Calculations on the reaction Al-O + CH3OH → Al-OCH3 + H-O of one molecule with one Al-O bond in amorphous phase of LaAlO3 (local environment of one typical 1.75 Å bond: 4 O around the attacked Al, 2 Al and 2 La around the departing O, with angles of 85°, 121° and 126° to the bond at the latter) with r2SCAN+rVV10 (remark: a learned potential made the glass; other bonds change too) yield a zero-point correction ΔE_ZPE for the intact molecule adjacent to the bond before reaction (vs. isolated molecule and pristine glass) of 0.14 eV.

With r2SCAN+rVV10, we obtain for the reaction Ti-O + H2S → Ti-SH + H-O of one molecule with one Ti-O bond in amorphous TiO2 (at one 1.88 Å bond picked for a low transition state, with the attacked Ti bonded to 6 O, and the leaving O to 3 Ti at angles of 94° and 131° to the bond) (remark: a learned potential made the glass; other bonds change too; includes a lasting rearrangement of the glass) a zero-point correction ΔE_ZPE for the intact molecule adjacent to the bond before reaction (vs. isolated molecule and pristine glass) of 0.12 eV.

With r2SCAN+rVV10, we obtain for the reaction Si-O + H2 → Si-H + H-O of one molecule with one Si-O bond in amorphous phase of Si4O5N2 (site selected as typical, Si–O distance 1.65 Å, first shell of 2 O and 2 N for the attacked Si and 2 Si for the leaving O, Si–O–Si = 139°) (remark: a learned potential made the glass) a zero-point correction ΔE_ZPE for the intact molecule adjacent to the bond before reaction (vs. isolated molecule and pristine glass) of 0.12 eV and a zero-point contribution to the energy of reaction (referenced to the isolated molecule and pristine glass) of 0.29 eV.

With r2SCAN+rVV10, we obtain for the reaction Ta-N + H2S → Ta-SH + H-N of one molecule with one Ta-N bond in amorphous Ta3N5 (at one 2.09 Å bond picked as typical, with the attacked Ta bonded to 5 N, and the leaving N to 4 Ta at angles of 97°, 99° and 148° to the bond) (remark: a learned potential made the glass; other bonds change too) a zero-point correction ΔE_ZPE for the intact molecule adjacent to the bond before reaction (vs. isolated molecule and pristine glass) of 0.13 eV.

Calculations on the reaction Si-O + H2 → Si-H + H-O of one molecule with one Si-O bond in amorphous Si44O66 (SiOₓ, x = 1.5) (one typical 1.62 Å bond, attacked Si coordination: 3 O + 1 Si, leaving O coordination: 2 Si, angle at leaving O: 148°) with r2SCAN+rVV10 (remark: the glass is a bond-switching model) yield a zero-point correction ΔE_ZPE for the intact molecule adjacent to the bond before reaction (vs. isolated molecule and pristine glass) of 0.09 eV, a ΔE_ZPE at the TS (vs. free gas + empty glass) of 0.13 eV and a zero-point contribution to the energy of reaction (referenced to the isolated molecule and pristine glass) of 0.24 eV.

With r2SCAN+rVV10, we obtain for the reaction Si-Si + HCl → Si-Cl + H-Si of one molecule with one Si-Si bond in amorphous Si40O70 (SiOₓ, x = 1.75) (attack at Si bearing 3 O and 1 Si, leaving Si bearing 3 O and 1 Si at 105°, 112° and 116° to the reacting bond, one 2.35 Å bond chosen for low transition-state energy) (remark: the glass is a bond-switching model) a zero-point correction ΔE_ZPE for the intact molecule adjacent to the bond before reaction (vs. isolated molecule and pristine glass) of 0.05 eV and a zero-point contribution to the energy of reaction (referenced to the isolated molecule and pristine glass) of 0.12 eV.

Calculations on the reaction Si-OH + HBr → Si-Br + H2O of one molecule with one Si-OH bond in amorphous SiO2 with one OH group to six Si (modelled as Si36O75H6) (at one 1.62 Å bond picked for a low product, with the attacked Si bonded to 4 O, and the leaving O to 1 H and 1 Si at an angle of 118° to the bond) with r2SCAN+rVV10 (remark: the glass is a bond-switching model) yield a zero-point correction ΔE_ZPE for the intact molecule adjacent to the bond before reaction (vs. isolated molecule and pristine glass) of 0.05 eV and a vibrational zero-point term in the reaction energy (starting from the free molecule and the gas-free glass, ending with the by-product as free gas) of 0.05 eV.